Calculations on an O vacancy (charge +1; the missing O was bonded to 3 Ga; nearest metals Ga at 1.8 Å, Ga at 2.0 Å, Ga at 2.2 Å, In at 3.3 Å and Ga at 3.4 Å) in amorphous indium gallium oxide with an atomic In:Ga ratio of 1:2 with HSE06 (remark: not checked against measurements; a learned potential made the glass) yield an energy relative to the average of the two neighboring charge states (positive if this form is never stable) of 1.09 eV. Calculations on an O vacancy (charge +1; the missing O was bonded to 2 In and 1 Ga; nearest metals In at 1.8 Å, Ga at 2.0 Å, Zn at 3.0 Å, In at 3.1 Å and Ga at 3.4 Å) in low-density amorphous structure of InGaZnO4 at 4.75 grams per cubic centimetre with HSE06 (remark: not checked against measurements; a learned potential made the glass) yield an energy relative to the average of the two neighboring charge states (positive if this form is never stable) of 0.47 eV.